DFT results

Sr2Pt3GaAl4 (P-4m2)
functional: DFT (r2SCAN)
ε2 at 0.5 eV excluding the intraband (Drude) term: 63
ε2 at 0.75 eV excluding the intraband (Drude) term: 40
ε2 at 1 eV excluding the intraband (Drude) term: 34
ε2 at 1.25 eV excluding the intraband (Drude) term: 28
ε2 at 1.5 eV excluding the intraband (Drude) term: 22
ε2 at 2 eV excluding the intraband (Drude) term: 19

CaBi2S4 (R-3m)
functional: r2SCAN shifted to the HSE06 gap + spin-orbit coupling
refractive index at 589 nm (E ⊥ c): 3.91
refractive index along the c axis at 589 nm: 3.41

La3NiZn3 (Imm2)
functional: DFT (r2SCAN)
unscreened intraband plasma energy: 2.65 eV
lowest bare plasma energy over all polarisations: 2.05 eV
ħω of the lowest plasmon: 11.95 eV
−ε1/ε2 at 633 nm: 0.41
percentage of solar radiation absorbed by an opaque slab: 36 %
fraction of daylight transmitted by a 10-nm-thick film: 28 %

Rb5PaSe5 (C2/m)
functional: r2SCAN+rVV10 shifted to the HSE06 gap
long-wavelength limit of the optical refractive index n∞: 2.06
electronic dielectric constant: 4.24
index of refraction at 589 nm: 2.25
double refraction at long wavelengths: 0.036
double refraction for 589 nm light: 0.154
photon energy at which the direct absorption coefficient reaches 1 μm⁻¹: 2.64 eV

Ag(C8H6ON4S)(PF6) (Cm)
functional: r2SCAN+rVV10
me*: 2.80 m_0

TaCrNi (Amm2)
functional: DFT (r2SCAN)
PDOS(EF) of tantalum 5d orbitals per eV per atom of Ta: 0.95
PDOS(EF) of chromium 3d orbitals per eV per atom of Cr: 0.80
PDOS(EF) of nickel 3d orbitals per eV per atom of Ni: 0.70

TiMoB4 (Immm)
functional: DFT (r2SCAN)
absorption cross section per unit volume of a small sphere in water from 400 to 700 nm: 20 μm²/μm³
absorption cross section per unit volume of a small sphere in water from 700 to 1350 nm: 3.2 μm²/μm³

Cs4KZn3F12 (Im-3m)
functional: DFT (r2SCAN)
Zn local moment: 0.11 Bohr magnetons

YBiTe (I4/mmm)
functional: r2SCAN+rVV10
ε2 at 0.5 eV excluding the intraband (Drude) term: 4.8
ε2 at 0.75 eV excluding the intraband (Drude) term: 9.1
ε2 at 1 eV excluding the intraband (Drude) term: 8.4
ε2 at 1.25 eV excluding the intraband (Drude) term: 5.5
ε2 at 1.5 eV excluding the intraband (Drude) term: 5.3
ε2 at 2 eV excluding the intraband (Drude) term: 6.3

C6H4ClIO (P21/c)
functional: r2SCAN+rVV10
distance to the convex hull: 264 meV atom⁻¹
E_coh: 4.84 eV per atom
density ρ: 2.41 g/cc
formation energy per atom including spin-orbit coupling: -0.132 eV per atom

cubic ThO2
functional: DFT (r2SCAN)
average Bader charge of Th: 2.77 e
average Bader charge of O: -1.39 e

CsK5F6 (C2/m)
functional: DFT (r2SCAN)
distance to the convex hull: 19 meV atom⁻¹
E_coh: 3.75 eV per atom
density ρ: 3.03 g/cc

TaCu (Pmmn)
functional: DFT (r2SCAN)
ε2 at 3 eV excluding the intraband (Drude) term: 26
ε2 at 5 eV excluding the intraband (Drude) term: 11

BaPtSb (I41md)
functional: r2SCAN+rVV10
ε2 at 3 eV excluding the intraband (Drude) term: 6.3
ε2 at 5 eV excluding the intraband (Drude) term: 6.5

Ca2LaCu4Ga2 (C2/m)
functional: DFT (r2SCAN)
spectral width of the hyperbolic regime: 0.00 eV
mean ε2 over 800–2500 nm (interband only, no Drude term): 40

MnSeS (C2/m)
functional: r2SCAN+rVV10
Drude plasma energy ħΩ_p: 1.01 eV
root-mean-square Fermi velocity: 2.62 ×10⁵ m/s
ρλ: 130 ×10⁻¹⁶ Ω m²
minimum plasma frequency: 0.76 eV
maximum plasma frequency: 1.24 eV
ρλ along the most favorable axis: 89.8 ×10⁻¹⁶ Ω m²